orthorhombic YSc2Al2N5 (Immm) by PET-MAD-S 1.6 (machine-learned potential) (remark: doubtful: the cell and its end members may not have kept one structure) => energy of mixing from YSc4N5 and YAl4N5 in the Immm structure 105.4 meV/atom